Computed values

Q: What does PBEsol give for orthorhombic CrMn2AlB4 (Pmmm, #47)?
A: The net magnetic moment is 0.00 μB/atom.

Task: estimate the PBE result for orthorhombic TlFeBr3 (Amm2, #38).
Answer: net magnetic moment 0.00 μB/atom

Q: What does PBE give for tetragonal Zr2Nb7Ga (P4/mmm, #123)?
A: The net magnetic moment is 0.00 μB/atom.

Task: estimate the r2SCAN result for orthorhombic Mn5RhIr2 (Cmmm, #65).
Answer: net magnetic moment 0.53 μB/atom